Task: estimate the WC result for La4NiIn3 (Pmm2).
Answer: density of states within about 0.2 eV of the Fermi level 1.049 states/eV per atom

Q: What does DFT (r2SCAN) give for Sc4InN2S (P-6m2)?
A: The density of states within about 0.2 eV of the Fermi level is 0.426 states/eV per atom.

Q: What does optB88-vdW give for InSbTe3 (R3m)?
A: The density of states within about 0.2 eV of the Fermi level is 0.123 states/eV per atom.

Task: estimate the DFT (LDA) result for NbRu3 (P63/mmc).
Answer: density of states within about 0.2 eV of the Fermi level 1.319 states/eV per atom

Q: What does DFT (r2SCAN) give for Nb2RuMo (Pmmm)?
A: The density of states within about 0.2 eV of the Fermi level is 0.709 states/eV per atom, the mean Fermi velocity is 4.226 10⁵ m/s, the shear modulus (Hill average) is 90.16 GPa, the Young's modulus (Hill average) is 239.9 GPa, the Poisson's ratio (Hill average) is 0.331 and the longitudinal speed of sound in a polycrystal is 6.022 km/s.

Q: What does DFT (PBEsol) give for Ta3FeRh2 (P4/mmm) (on the lattice of Hf3FeRh2)?
A: The density of states within about 0.2 eV of the Fermi level is 0.987 states/eV per atom, the spin polarisation near the Fermi level is 25.95 % and the largest spin moment on one atom is 1.480 μB.

Task: estimate the v2-sregTM result for NbSi2 (Cmcm) (+2.4% biaxial strain in the (001) plane).
Answer: density of states within about 0.2 eV of the Fermi level 0.431 states/eV per atom

Q: What does DFT (PBEsol) give for beta-MoB (Cmcm) (+1.6% biaxial strain in the (001) plane)?
A: The density of states within about 0.2 eV of the Fermi level is 0.486 states/eV per atom, the mean Fermi velocity is 5.655 10⁵ m/s, the energy relative to the unstrained cell is 9.767 meV/atom and the mean in-plane stress, positive in tension is 9.334 GPa.

Task: estimate the MS-B86bl result for ZrPd2Mg (Fm-3m).
Answer: density of states within about 0.2 eV of the Fermi level 0.601 states/eV per atom

Task: estimate the DFT (LDA) result for NbWTe4 (Cm).
Answer: density of states within about 0.2 eV of the Fermi level 0.388 states/eV per atom

Q: What does rSCAN give for Hf2NbBi (P4/mmm)?
A: The density of states within about 0.2 eV of the Fermi level is 0.594 states/eV per atom and the mean Fermi velocity is 4.612 10⁵ m/s.

Q: What does DFT (PBEsol) give for Cu3Pt (I4/mmm)?
A: The density of states within about 0.2 eV of the Fermi level is 0.340 states/eV per atom, the mean Fermi velocity is 7.187 10⁵ m/s, the Drude plasma energy (mean over directions) is 6.420 eV, the Drude plasma energy (in the basal plane) is 6.229 eV, the Drude plasma energy (along c) is 6.788 eV and the resistivity times mean free path, ρλ (mean over directions) is 9.383 10⁻¹⁶ Ω m².

Q: What does hybrid DFT (HSE06) give for AuTi2As3 (P-4m2)?
A: The density of states within about 0.2 eV of the Fermi level is 0.361 states/eV per atom.

Task: estimate the rev-vdW-DF2 result for Ta2ZnAl (Amm2) (+3% biaxial strain in the (001) plane, other dimensions held).
Answer: density of states within about 0.2 eV of the Fermi level 0.503 states/eV per atom and mean Fermi velocity 3.752 10⁵ m/s

Task: estimate the BEEF-vdW result for Ti5Pd (Cmmm).
Answer: density of states within about 0.2 eV of the Fermi level 1.465 states/eV per atom

Task: estimate the PBEsol+SOC result for Cu2CdVS2Se2 (Fmm2).
Answer: density of states within about 0.2 eV of the Fermi level 0.371 states/eV per atom, largest spin moment on one atom 1.140 μB and largest orbital moment on one atom, in size 0.025 μB